{"compound": "ordered Ga0.75Al0.25P", "space_group": "#215", "system": "rhodium-for-aluminum substitution (Rh_Al), an ordered alloy", "method": "HSE06 hybrid DFT", "nearest-neighbour Rh–P distance, charge state -2 [Å]": 2.30, "Rh off-site displacement, q = -2 [Å]": 0.19}